## zinc blende ZnSe [No. 216], As$_{\mathrm{Zn}}$ defect, defects of charge +1 at 1 × 10²⁰ cm⁻³, no scattering by free electrons or holes
PBEsol (partly with r2SCAN force constants) + T-matrix and Boltzmann transport results
remark: the same calculation in r2SCAN missed its lab check on dopants that give free carriers; the defect's scattering is probably a little low; from a small supercell, whose images affect the defect strongly
lattice thermal conductivity at 300 K (free paths limited by boundaries to 20 nm): 3.13 W/(m K)
lattice thermal conductivity at 300 K (free paths limited by boundaries to 100 nm): 5.49 W/(m K)
lattice thermal conductivity at 300 K (free paths limited by boundaries to 1000 nm): 8.43 W/(m K)

## gaseous CoCp(OH2), name: aqua(cyclopentadienyl)cobalt
CCSD(T)//ωB97X-D3(BJ) results
remark: not checked against measurements
vertical ionization energy: 6.13 eV
adiabatic ionization energy: 6.00 eV
vertical electron affinity: 0.27 eV

## amorphous gallium zinc oxide with an atomic Ga:Zn ratio of 1:5, Ga atom (bonded to 4 O; 2.62 Å from the defect) at interstitial H (charge +1; as a hydroxyl; nearest metals Ga at 2.4 Å, Zn at 2.4 Å, Zn at 2.5 Å, Ga at 2.6 Å and Zn at 2.7 Å)
LAK on r2SCAN geometries results
remark: such values missed their lab check; a learned potential made the glass
quadrupole coupling C_Q of ⁷¹Ga: 9.8 MHz

## polar orthorhombic (Pca21) Hf0.5Zr0.5O2 with Lu on 6.25% of the cation sites and compensating vacancies on 1.56% of the O sites, (001) film at -2% biaxial strain, one quasi-random Hf15Zr15Lu2O63 cell, uniform polarization reversal with the polar and spacer layers swapping roles
HSE06 on r2SCAN+rVV10 geometries results
remark: not checked against measurements
switching barrier: 49.9 meV per formula unit

## gas-phase ligand exchange Sc(acac)3 + AlH3 → ScH(acac)2 + AlH2(acac), acac: acetylacetonate
ωB97X-D3(BJ) results
Sc-H distance (new bond in the first product): 1.82 Å
Sc-H Mayer bond order (new bond in the first product): 0.94
Hirshfeld charge on the Sc in the first product: 0.52 e
Al-O distance (new bond in the second product): 1.84 Å
Al-O Mayer bond order (new bond in the second product): 1.38
Hirshfeld charge on the Al in the second product: 0.41 e

## Si(100)-(2×1), with one OH and one H on each dimer, and every OH on the same side of the row, reaction O-H* + O-Ti(NMe2)3* → (O)2Ti(NMe2)2* + HNMe2 (later ligand exchange; following O-H* + Ti(NMe2)4 → O-Ti(NMe2)3* + HNMe2; the grafted Ti is bonded to one O of the surface), 1.18 nm² cell
rev-vdW-DF2//r2SCAN+rVV10 results
remark: r2SCAN+rVV10 missed its lab check on barriers; may be largely strain; the saddle covers only part of the step
activation barrier: 0.22 eV
reverse barrier (from the adsorbed products): 0.67 eV
overall barrier (largest rise from any state to a later one, desorption included): 0.44 eV

## HfZrO4 [Pc], S on O's site, polar orthorhombic phase, Hf and Zr in alternate (001) planes, charge -1, spin 1/2, on the O site with 1 Hf and 2 Zr at a mean 2.11 Å, about C1 symmetry, nucleus: Zr with 7 O at 2.01 to 2.34 Å, 3.83 Å from the atom with the most spin
DD-PBE0 on HSE06 geometries results
remark: hardly checked against measurements for such a metal; the orbital term is left out, and may be large; the isotropic part lacks core polarization
axial ⁹¹Zr hyperfine coupling b (A∥ = a + 2b): 0.80 MHz

## EtSH adsorbed on fluorinated bixbyite In2O3(111), with 10.1 F per nm², not dissociated, surface concentration 0.56E14 cm-2
r2SCAN+rVV10 results
remark: one of several forms of this termination
shortest bond from adsorbate S to surface In: 2.63 Å